Simulation summary

Compound; Case; Theory; Adsorbate Ti–C bond length [angstrom]; Adsorbate C–H bond length [angstrom]; Longest Ti-Cl bond length in the adsorbate [angstrom]
Ti(CH3)Cl3 adsorbed on Al-terminated γ-TiAl(110) precovered with 17.5 Al per nm²; 1.37 nm² cell; rev-vdW-DF2; 2.05; 1.10; 2.22